DFT results

N_O in a-InGaZnO4, site-averaged value by HISS (remark: a learned potential made the glass; not checked against measurements, and a related check on crystals missed; a single hole may be bound too weakly) => effective correlation energy U 0.43 eV
C vacancy near the interface of SiO2 on 4H-SiC(11-20), in 4H-SiC, d = 3.8 Å from interface 2, site CN = 4 (Si) by TASK (remark: one site in one model; includes a wider rearrangement of the stack; the carrier is trapped on other atoms nearby; the same calculation in HSE06 missed its lab check) => effective correlation energy U (charge -1) -0.59 eV